Calculated properties

KCuH$_2$ in No. 122; MS1; atomic volume 14 Å³/atom